Compound  Symmetry  Case  Functional  a-axis lattice constant [Å]  c lattice constant [Å]  Mass density [g/cc]  Average nearest-neighbor distance [Å]
STeZn$_{2}$  P3m1  P3m1 configuration, 25% heteroatomic pairs  DFT (PBE)  4.111  13.43  4.906  2.457